First-principles data

According to r2SCAN, Rh3CuGa2 (P-3m1) has an interband imaginary permittivity ε″ at 3 eV of 12 and an interband imaginary permittivity ε″ at 5 eV of 5.3.
At the r2SCAN level, hexagonal V4SnSiC2 (P-6m2, No. 187) shows a formation energy of -0.47 eV/atom.
At the r2SCAN+U level, monoclinic ZnVSi2O6 (C2/c, No. 15) shows a calculated minimum vertical gap between the valence and conduction bands of 1.61 eV.
At the r2SCAN level, hexagonal Mg3IrIn3Ge2 (P-62m, No. 189) shows a compression modulus of 72 GPa.
According to r2SCAN, monoclinic NaSrVS4 (P21/m, No. 11) has an electron DOS mass m_de of 1.6 m_0, an effective density of states in the conduction band at room temperature of 5e+19 cm^-3, a spacing of the two lowest CBs of 0.27 eV, an effective mass (holes) of 1.3 m_0, a DOS effective mass m*_DOS (holes) of 2.1 m_0 and an effective density of states for holes at room temperature of 7.4e+19 cm^-3.
At the r2SCAN level, orthorhombic Sr3Rh3Ga8 (Immm, No. 71) shows an unscreened Drude plasma frequency ħω_p of 3.13 eV, a smallest principal value of unscreened ħω_p of 2.83 eV, a lowest plasmon frequency of 13.28 eV, a plasmonic quality factor −ε_1/ε_2 at 633 nm of 0.10, a solar absorptance of an opaque sample of 41 % and a light transmittance τ_v of a 10 nm layer of 26 %.
According to r2SCAN+rVV10, trigonal PbHfCl6 (P-31c, No. 163) has an EFG V_zz (Pb) of 7.81 ×10²¹ V/m², a lead electric field gradient (EFG) asymmetry parameter of 0.00, an EFG V_zz (Hf) of 0.24 ×10²¹ V/m², a hafnium electric field gradient (EFG) asymmetry parameter of 0.00, an absolute value of the nuclear quadrupole coupling constant of hafnium of 19.9 MHz and a highest NQR transition frequency for Hf of 4.26 MHz.
According to r2SCAN+U, Fr2PuO4 (I4/mmm) has a formation energy of -2.38 eV/atom.